Calculations on monoclinic Mn5O8 in C2/m with G₀W₀@HSE06 yield a least direct gap within one spin by G0W0 from HSE06 of 2.83 eV, a splitting of the conduction edge between the spins by G0W0 from HSE06 of 0.00 eV, a band gap by G0W0 from HSE06 of 2.83 eV and a splitting of the valence edge between the spins by G0W0 from HSE06 of 0.00 eV.